Simulation summary

monoclinic HfO2, W_{Hf} defect, total magnetic moment 2 μB for q = -2 and 1 μB for q = -3, metastable configuration at q = -3 / DD-r²SCAN (remark: one charge is never the lowest (negative U); the same atoms are lower as another defect; such barriers missed their lab check, and real ones can be far lower) / classical electron capture barrier at charge -2 from the configuration coordinate diagram 0.14 eV